DFT results

[r2SCAN meta-GGA] ZnNbF6 (P312), 10 GPa: min. optical phonon freq. at Γ (imag. as negative) = 102.3 cm^-1
[SOGGA] TiVMo2O6 (R3) (remark: doubtful: it includes the strain energy of another functional's geometry): enthalpy of formation = -2.0 eV per atom